Simulation summary

We ran r²SCAN+rVV10 on a gain peak (mostly the symmetric stretch of H bonded to B and Ge) in the infrared difference spectrum (after less before, reacting groups only, field normal to the surface, 20 cm-1 line width) of the step B2H6(g) → BH3* + BH3(g) (at the two atoms of one dimer (bare Ge and bare Ge)) on otherwise H-covered Si(001)-2×1, with its top layer of Ge (cell area 2.4 nm²) (remark: the product may have lower forms) and found that its band position (harmonic approximation) is 1578 cm-1.

We ran DFT-r2SCAN on interstitial H next to interstitial N in 4H-SiC [P63mc] (4H polytype, charge 0, Cs symmetry, local vibrational mode: the 8th highest of 8, mostly of atoms other than the defect's H and N, in a phonon gap) (remark: its lab check passed, but had no case like this) and found that its harmonic wavenumber ν̃ is 651 cm-1.

When the N_i-Ge_Ga complex in gallium(III) nitride (charge 0, Cs symmetry, local vibrational mode: the 3rd highest of 5) is calculated with HSE06 at r²SCAN's lattice, the harmonic wavenumber ν̃ is 864 cm-1.

We ran rev-vdW-DF2 on the band of the bend of OH bonded to Si (mixed with the motion of the slab's own bonds; the 3rd highest in wavenumber of 3 such; one mode per cell) at the reacting site after the step O-H* + HfCp(NMe2)3 → O-Hf(C5H5)(NMe2)2* + HNMe2 on α-cristobalite SiO2(101) slab bearing 4.9 single silanols (≡Si-OH) per square nanometer of surface (cell area 1.6 nm²) (remark: such values missed their lab check in r2SCAN+rVV10; the product may have lower forms) and found that its band position (harmonic approximation) is 977 cm-1.